Simulation summary

[PET-OMat-S (machine-learned potential)] TiRhAl5 (P4/mmm): bulk modulus K = 116 GPa